* (010) HfLi₂K₂Se₄ surface [C2/m], 8.0 Å film: DFT-PBEsol specific surface energy 0.44 J/m^2
* Nb2Zn3Ga [R-3m], neutral Ga-on-Nb antisite, 24-atom cell, from the pure elements: DFT-PBEsol E_f 1.73 eV
* Ti₅P₃ [P6₃/mcm]: DFT-HSE06 near-Fermi-level density of states (DOS, window half-width ≈ 0.4 eV) 0.617 states/eV per atom
* TaNb3C2 [Pmn21]: DFT (LDA) near-Fermi-level density of states (DOS, window half-width ≈ 0.4 eV) 0.418 states/eV per atom
* (010) Co₆FeMn₅ surface [Cmmm], 6.0 Å film: PBEsol+DMFT largest local d moment surviving at long times in the paramagnet 3.656 μ_B, largest instantaneous d-shell magnetic moment 3.789 μ_B
* Ta₃Hf₄C₇ [C2/m]: WC near-Fermi-level density of states (DOS, window half-width ≈ 0.4 eV) 0.249 states/eV per atom
* In₂Al₃LiS₄Se₄ [P-4]: PET-OMAD-S (machine-learned potential) ΔEf -0.83 eV per atom
* Rh₄ScLa₂Si₃ [C222], Rh-site Cu (Cu(Rh)) (site 2 of 3), 1 in 12: DFT-r2SCAN near-Fermi-level density of states (DOS, window half-width ≈ 0.4 eV) 0.594 states/eV per atom
* MoWNb₂Se₈ [P-6m2], neutral F interstitial defect (Fᵢ), 36-atom cell, from the pure elements: HSE06+D3(BJ) (remark: doubtful: it includes the strain energy of another functional's geometry) E_f -1.08 eV
* GaIn₂P₂As [Cm], In-site Pb (Pb(In)) (next to 1 As and 3 P), 1 in 12: r²SCAN+rVV10 (remark: doubtful) net μ_spin per cell 0.223 μ_B, largest on-site spin moment 0.029 μ_B
* In₃Ti₅ [P6₃/mcm], neutral N interstitial defect (Nᵢ), 32-atom cell: r²SCAN-L near-Fermi-level density of states (DOS, window half-width ≈ 0.4 eV) 1.120 states/eV per atom
* dicobalt germanide (Co₂Ge) [P4/nmm], Ge-site In (In(Ge)), 1 in 8: DFT-PBEsol lattice constant a 3.509 Å, cell length c 5.897 Å, average nearest-neighbor distance at the 9-coordinate dopant site 2.571 Å, relative change in volume per atom 2.270 %
* MoNbTa₆ [Cmmm], neutral antisite Nb on the Ta sublattice (Nb(Ta)) (next to 8 Ta), 32-atom cell, from the pure elements: r²SCAN+SOC (remark: doubtful: it includes the strain energy of another functional's geometry) E_f -0.03 eV
* Sn₂Ag₂Ca [Fmmm]: DFT-PBEsol cell volume per atom 23.8 Å³/atom
* (100) SnGaAu₄Sb₂ surface [I4/mmm], 11.2 Å film: HISS theoretical bandgap energy 0.00 eV
* Ni₇V₆ [R-3m], neutral vacant vanadium site (Va(V)) (14-fold site), 52-atom cell, Ni-rich: DFT-r2SCAN (remark: doubtful) E_f 2.08 eV